According to DFT (PBEsol), La2AlGaO6 (lanthanum aluminum gallium oxide) [No. 12] has a speed of sound (shear waves, polycrystal) of 3.490 km/s and a θD from the mean sound velocity of 518.4 K. According to SevenNet-0 (machine-learned potential), the (010) face of ordered TaW0.5Mo0.5 [No. 71] (6.9-Å-thick slab) has a γ_surf of 2.80 J m⁻². According to PET-OMAD-S (machine-learned potential), InGaAl4P6 (indium gallium aluminum phosphide) [No. 21] has a bulk modulus of 79 GPa. According to HSE03, Ga3PAs2 [No. 44] has a calculated band gap of 1.68 eV. At the DFT (PBE) level, Cd2Zn4S3Se3 [No. 8] shows a V/N of 23.7 Å^3/atom. At the DFT (PBE) level, a free-standing 2D crystal of tungsten ditelluride (WTe2) (with -0.75% equibiaxial strain applied in the sheet plane) shows an IP of 4.60 eV. At the PET-OMat-S (machine-learned potential) level, FeCoTi2 [Fm-3m] shows a bulk modulus of 164 GPa. At the PET-OMat-S (machine-learned potential) level, the (10-10) face of MoAl5 intermetallic [No. 182] (8.5-Å-thick slab) shows a γ_surf of 1.91 J m⁻². According to PBE+D4, the neutral selenium vacancy (VSe) in Cd4SSeTe2 [No. 160] (32-atom supercell, referenced to the pure elements) has an E_form of 2.64 eV. At the DFT (LDA) level, ordered GaSb0.25As0.75 [No. 215] shows a V/N of 23.6 Å^3/atom. According to DFT (LDA), VCoCu intermetallic [No. 107] (remark: doubtful: it includes the strain energy of another functional's geometry) has a formation energy of 0.02 eV atom⁻¹. At the DFT (PBEsol) level, Si2GeN4 [P21/m] shows a unit-cell edge length a of 7.744 Å, a unit-cell parameter b of 2.966 Å, a c of 7.775 Å, a mass density of 3.955 g cm⁻³, an average distance from each atom to its closest neighbor of 1.749 Å and a lattice angle β of the conventional cell of 119.6 degrees. At the PBE+D3(BJ) level, a free-standing 2D crystal of W2MoS5Se [No. 8] (1-layer slab) shows a cleaving energy of 0.55 J m⁻². According to DFT (r2SCAN), the (001) face of Ni3Sn4 intermetallic [No. 12] (5.0-Å-thick slab) has a γ_surf of 0.92 J m⁻². At the DFT (PBE) level, the (001) face of rutile-type zirconia [No. 136] (8.1-Å-thick slab) shows an EA of 1.97 eV. Measurements on ZrO2 (phase not stated) find an electron affinity of 2.4 eV. At the DFT (PBE) level, a thin (001)-oriented layer of nickel monosilicide (NiSi) (~8 Å thick, outermost Si replaced by Al) (remark: doubtful) shows an electronic DOS in a window of about ±0.2 eV centered on the Fermi energy of 0.357 states/eV per atom.